According to rev-vdW-DF2, the band of the antisymmetric C-H stretch of CH3 bonded to two Zn (the lower in wavenumber of 2 such; one mode per cell) at the reacting site after the step AlMe2* → AlMe* + Me* (earlier: AlMe3 monomer dissociates at its bond to Me) on adsorbate-free amorphous InGaZnO$_4$ (cell area 1.2 nm²) (remark: one small patch, and a learned potential made the glass; the product may have lower forms) has an average length of the bonds undergoing the stretching vibration of 1.107 Å. At the RPBE on r2SCAN geometries level, Co_Rh at the (111) CTB in metallic rhodium (Rh) (Fm$\bar{3}$m) (remark: not checked against measurements) shows an E$_{seg}$ at the near-fault site favoured by r2SCAN but not by this method, negative for binding of -0.039 eV. At the DD-r2SCAN level, Cd on Ga's site next to interstitial F in wurtzite GaN (P63mc) (in its lowest form at each charge) (remark: not checked against measurements) shows a minimum principal component of the elastic dipole tensor, charge state -1, Fermi level at the valence band maximum (positive for expansion) of 19.6 eV, an intermediate principal double-force moment of the defect (elastic dipole, positive = expansive), charge -1, Fermi level at the top of the valence band of 20.2 eV and a largest elastic dipole eigenvalue at charge -1, Fermi energy at the valence-band maximum (positive if the lattice expands) of 23.7 eV. At the rev-vdW-DF2 level, the reaction Al(acac)I2* → AlI2* + acac* on Al/Cu-terminated η2-CuAl(001) (axes b < c < a) (acac: acetylacetonate) (remark: this method puts whole depositions too far uphill) shows an energy change of the surface reaction, each species adsorbed on its own of 0.49 eV. At the transition-state theory on r2SCAN+rVV10 level, the reaction H(g) + CH3* → CH2* + H2(g) (abstraction by a radical) at a surface Si atom on 4H-SiC(0001) with H on all other sites (with an H-terminated Si neighbour, 0.98 nm² supercell) (remark: this method missed its lab check on barriers) shows a log10 of the gas-surface reaction rate in s⁻¹ per free site at a reactant gas pressure of 1 Torr and 1100 °C of 4.5, a log10 of the gas-surface reaction rate in s⁻¹ per free site at a reactant gas pressure of 1 Torr and 1350 °C of 4.6 and a log10 of the gas-surface reaction rate in s⁻¹ per free site at a reactant gas pressure of 1 Torr and 1600 °C of 4.7. At the DFT (r2SCAN) level, the B$_{Si}$–Ge$_{Si}$ complex in quartz (silicon dioxide) (P3$_2$21) (N↑ − N↓ equivalent to 1 μB at q = -2 and 0 μB at q = -3, higher-lying local minimum at q = -2) (remark: it has rearranged away from the named sites; one charge is never the lowest (negative U); the pair isn't bound at some charges; an unsure charge correction; such values missed their lab check) shows a Franck–Condon energy E$_{FC}$ in final charge state -2, from the ground-state geometry of initial charge state -3 of 1.24 eV, a Huang–Rhys factor in charge state -2, starting from the geometry of charge state -3 of 30, a 1D effective phonon energy ħΩ, charge -2, -2/-3 CCD of 33 meV, a Franck–Condon energy E$_{FC}$ in final charge state -3, from the ground-state geometry of initial charge state -2 of 1.42 eV, a Huang–Rhys factor in charge state -3, starting from the geometry of charge state -2 of 34 and a 1D effective phonon energy ħΩ, charge -3, -2/-3 CCD of 35 meV. According to PW6B95-D3(BJ)//ωB97X-D3(BJ), the exchange reaction WO2Cl2(g) + AlH(CH3)2(g) → WH(O)2Cl(g) + Al(CH3)2Cl(g) (remark: not checked against measurements) has a ΔH$_{rxn}$ at 298 K of -42.3 kJ mol⁻¹. According to DFT (r2SCAN), an O atom (bonded to 1 Ga and 3 Zn; 3.14 Å from the defect) at an O vacancy holding one H (charge +1; as H on metal; the missing O was bonded to 1 Ga and 3 Zn; nearest metals Zn at 2.0 Å, Zn at 2.2 Å, Ga at 2.3 Å, Zn at 2.7 Å and Zn at 3.3 Å) in amorphous multicomponent oxide with In, Ga and Zn cations in a mole ratio of 2:1:2 (remark: such values missed their lab check; a learned potential made the glass; the sign means little, as η is near 1) has a ¹⁷O C_Q of -2.95 MHz and an EFG tensor asymmetry of 0.98. According to LDA on r2SCAN+rVV10 geometries, a shorted capacitor of polar (Pca21) Hf0.5Zr0.5O2 (001) on Ti-ended TiN(111) and under Al(111) (8 cation planes thick, ordered alloy, rock-salt TiN and fcc Al strained to fit the film, abrupt single-domain model, polarization counted from cubic fluorite) (remark: not checked against measurements; the top electrode is strained by up to 6.9%; an electrode reconstructed; such voltages were far off in lab checks, mostly with the wrong sign) has a top-minus-bottom electron barrier asymmetry at D = 0, expressed as a voltage of 0.68 V. At the DFT (r2SCAN) level, the Al$_{Zr}$–Ti$_{Hf}$ complex in HZO (HfZrO$_4$) (Pc) (ordered alloy, lowest-energy configuration for each charge state) (remark: the supercell may bias an open shell's anisotropy; not checked against measurements) shows a strain derivative of the defect formation energy, dE_f/dε, for biaxial tension in the (001) plane, q = -2, E$_F$ at the VBM of 30 meV/% and a formation energy strain slope, uniaxial tension ∥ [100], q = -2, E$_F$ − E$_{VBM}$ = 0 of -10 meV/%. According to r2SCAN+rVV10, a C atom (bonded to 3 H and C; one of 8 alike) of intact adsorbed Ti(OiPr)4 on Ir(111) (clean surface) (θ = 0.63 nm⁻²) has an interatomic distance between bonded C and H atoms of 1.09 Å, a carbon–carbon bond length of 1.51 Å and a height above the topmost non-hydrogen atom of the adsorbate-free surface of 3.7 Å. According to DFT (r2SCAN), B migration along the Σ9 (114)[1$\bar{1}$0] symmetric tilt GB of bcc Mo (remark: this method missed its lab check) has an activation energy for diffusion along [1$\bar{1}$0] (including any defect formation energy) of 1.91 eV, an activation energy for diffusion along [22$\bar{1}$] (including any defect formation energy) of 3.57 eV, a minimum activation energy over directions, referenced to bulk diffusion of 0.63 eV and a Q$_{gb}$,min − Q$_{bulk}$ + E$_{seg}$ of -2.82 eV. According to rev-vdW-DF2, the band of the Al-O stretch of OH bonded to two Al and Mo (mixed with the bend of OH bonded to two Al and Mo; antisymmetric Mo-O stretch of O bonded to two Al and Mo; one mode per cell) at the reacting site before the step O-H* + (O)2MoF4* → (O)3MoF3* + HF (earlier: MoF6 binds at O-H and loses F as HF, then the grafted group loses F as HF to another O-H) on (0001)-oriented α-Al$_2$O$_3$ with a hydroxylated surface (15.3 bridging OH sites/nm²) (cell area 1.4 nm²) (remark: not checked against measurements; less sure, as it couples to atoms that were held) has an IR intensity per cell with the field normal to the surface of 6.0 km/mol. According to DFT-PBEsol, Co_5 on OH-covered monoclinic HfO$_2$($\bar{1}$11) (terminal OH: 2.3 nm⁻², bridging OH: 2.3 nm⁻²) (prior to any reaction with the substrate) (remark: the same calculation in r2SCAN+rVV10 missed its lab check) has a relative energy of the upright or heaped isomer with respect to the flat-lying isomer of -0.34 eV. At the CCSD(T)//ωB97X-D3(BJ) level, gaseous TeCl(NiPr2) (name: chloro(diisopropylamido)tellurium) (remark: not checked against measurements) shows a vertical ionization energy of 8.04 eV, an adiabatic electron affinity (AEA) of 1.46 eV and a negative-ion vertical detachment energy of 3.08 eV. According to hybrid DFT (HSE06), F on O's site next to interstitial H in ZrSiO4 (I41/amd) (charge +1, spin 1/2, about C1 symmetry, nucleus: Zr with 7 O at 2.12 to 2.49 Å and 1 F at 2.35 Å, with the most spin) (remark: this charge is never the stable one) has a spin-up minus spin-down electron count in the atom's Voronoi cell of 0.729 electrons, a net s-electron spin within the atom's projector augmented-wave sphere of 0.064 electrons, a site-projected net spin of p character (PAW sphere) of -0.004 electrons, a d-orbital spin population in the atom's PAW sphere of 0.583 electrons and a f-orbital spin population in the atom's PAW sphere of 0.001 electrons. At the LAK with a full core hole on r2SCAN geometries level, an O atom (of a hydroxyl; neighbours Ga at 1.88 Å (which has 5 O), In at 2.59 Å (6 O); H at 0.968 Å; 0.97 Å from the defect) at interstitial H (charge +1; as a hydroxyl; nearest metals Ga at 2.4 Å, Zn at 2.6 Å, In at 3.0 Å, Ga at 3.1 Å and Zn at 3.3 Å) in amorphous multicomponent oxide with In, Ga and Zn cations in a mole ratio of 1:3:2 (broadened by 1 eV, energy scale aligned to the experimental peak of ZnO) (remark: not checked against measurements; a learned potential made the glass) shows a X-ray absorption cross-section σ at O K-edge peak 1 of 3 of 1.33 Mb, an O K-edge XANES peak height (absolute cross section, 2nd of 3 peaks) of 0.83 Mb and an O K-edge absorption cross section at the 3rd of 3 peaks of 0.40 Mb. According to hybrid DFT (HSE06), Ir$_{Sr}$ in tausonite (strontium titanium oxide) (remark: spin-orbit coupling matters here, and is left out; less sure for a partly filled d or f shell; the host's gap is unsure) has a transition level ε(+4/+3) measured from the VBM of 0.81 eV, a transition level ε(+4/+3) measured down from the CBM of 2.52 eV, a transition level ε(+3/+2) measured from the VBM of 1.12 eV, a transition level ε(+3/+2) measured down from the CBM of 2.21 eV, a transition level ε(+2/+1) measured from the VBM of 1.52 eV and a transition level ε(+2/+1) measured down from the CBM of 1.81 eV. At the ωB97M-V/SMD//B3LYP-D4 level, the second transition state in the aqueous cleavage of the Ge-Ge bond of GeH2(GeH3)-GeH3 (a cluster model of germanium) by water (4 further explicit waters, in pure water, direct path with no adduct; at this point: H transfer) shows an IAO net charge q(Ge) of the central atom of 0.69 e and an IAO charge on the leaving Ge of -0.20 e. According to RPBE//rev-vdW-DF2, the reaction SiH3CH3* → SiH2CH3* + H* on Si-terminated MnP-type RhSi(011) (axes b < a < c) precovered with 4.4 CH2CHCH2 per nm² (surface cell area 1.58 nm²) (remark: the barrier may be too high, as the path starts above the reactants' lowest state; the saddle is mainly another motion than the bond's breaking) has a reverse activation barrier from the separately adsorbed products of 1.50 eV and an apparent activation barrier, referenced to the gas-phase reactant of 2.14 eV. At the rev-vdW-DF2 level, the reaction H2* → 2 H* on Si-terminated CoSi2(111) precovered with 10.8 H per nm² (surface cell area 1.12 nm²) shows a H–H distance at the transition state (breaking bond) of 0.99 Å, a transition-state imaginary-mode wavenumber with immobile slab atoms, sign dropped of 1004 cm-1, a q$_{Bader}$(ads) at the TS of -0.33 e and an E$_{ZPE}$(TS) − E$_{ZPE}$(IS) of 0.01 eV. At the B3LYP-D4/C-PCM level, the second transition state in the aqueous cleavage of the Ge-Ge bond of GeH-Ge at a corner of a ten-atom cage cut from germanium and capped with H, as on a (111) face (a cluster model of germanium) by HF2⁻ (3 further explicit waters, etchant at 1 mol/L, direct path with no adduct; at this point: H transfer) shows an interatomic distance r(Ge-Ge) for the bond to the departing group of 3.808 Å and an imaginary-mode frequency ν$_i$ (magnitude) of 1230 cm-1. According to DFT (r2SCAN), an In atom (bonded to 6 O; 3.43 Å from the defect) at an O vacancy holding two H (charge 0; as two H on metals; the missing O was bonded to 1 In and 2 Ga; nearest metals Ga at 2.0 Å, Ga at 2.1 Å, In at 2.4 Å, In at 2.9 Å and Ga at 3.6 Å) in amorphous In-Ga oxide (In:Ga = 2:1) (remark: not checked against measurements; a learned potential made the glass; with the core hole its sign may differ) has an initial-state In 1s core-level shift (CLS) from the mean In binding energy in the defect-free film of 0.28 eV and a change in the atom's initial-state In 1s binding energy on introducing the defect of 0.03 eV. At the r2SCAN on HSE06 geometries level, Pd$_{Mg}$ in rocksalt magnesia (charge -1, spin 1/2, about D4h symmetry, nucleus: O with 5 Mg at 1.92 to 2.08 Å and 1 Pd at 2.38 Å, 2.38 Å from the atom with the most spin, mean of 2 alike) shows a ¹⁷O quadrupolar coupling constant C$_Q$ of 0.78 MHz and a spin-up minus spin-down electron count in the atom's Voronoi cell of -0.009 electrons.